Task: estimate the PBE result for AlSc2N3 (P-3m1).
Answer: volume 10.5 Å^3/atom

Task: estimate the PBEsol result for Ga3Al3As2Sb4 (Cm).
Answer: volume 26.9 Å^3/atom

Task: estimate the PBEsol result for VNbO4 (Cmmm) (at 10 GPa).
Answer: volume 10.3 Å^3/atom

Q: What does PBEsol give for SnCuTlN2 (P-4m2)?
A: The volume is 17.6 Å^3/atom.